Computed values

Q: What does r²SCAN+rVV10 give for Sb_Pt in PtTeCl2 in P21/m (1 out of 8)?
A: The cell length a is 7.574 Å, the unit cell dimension b is 3.745 Å, the c-axis lattice parameter is 7.882 Å, the average nearest-neighbor distance at the 5-coordinate dopant site is 2.921 Å and the relative change in volume per atom is 1.940 %.

Task: estimate the WC result for Al2TiSr2BaO9 in P-3m1.
Answer: calculated energy gap 0.0 eV

Q: What does r²SCAN+D3(BJ) give for a free-standing 2D crystal of TaTe4I in P-1 (thickness of 2 layers)?
A: The cleavage energy Ecl is 0.3 J/m².

Task: estimate the PET-OMat-S (machine-learned potential) result for Ni8Ga2Sb in C2/m.
Answer: formation enthalpy -0.2 eV atom⁻¹

Task: estimate the r²SCAN result for the (010) surface plane of ordered Ga0.5Al0.5As0.5Sb0.5 in Pmc21 (slab thickness = 14.4 Å).
Answer: E_vac − E_CBM 4.2 eV

Q: What does LDA give for Ni_Li (site 2 of 2) in SnCoLi2S4 in Pc (1 out of 8)?
A: The net magnetic moment of the simulation cell (spin only) is 13 μB and the largest local spin magnetic moment μ_spin is 2.231 μB.

Q: What does r²SCAN give for AlMg3B8 in P6/mmm?
A: The electronic DOS in a window of about ±0.4 eV centered on the Fermi energy is 0.174 states/eV per atom.

Q: What does r²SCAN+SOC give for the (010) surface of CaIr2B2 in Fddd (9.2 Å film)?
A: The surface energy is 2.0 J/m².